{"compound": "CdHgO2", "space_group": "P4/mmm", "method": "RPA@r²SCAN", "energy of mixing from CdO and HgO in the Fm-3m structure [meV/atom]": 5.251}